Ag substituting for Si at the (110) twin boundary in MnP-type NiSi (2.94 solute atoms per nm²) was studied in DFT-r2SCAN, where its min. Ag-Si interatomic distance, d_min equals 2.50 angstrom, its min. Ag-Ni interatomic distance, d_min equals 2.52 angstrom, its Bader charge on the silver solute equals -0.12 e and its increase in normal expansion over the pure, solute-free grain boundary equals 0.07 angstrom.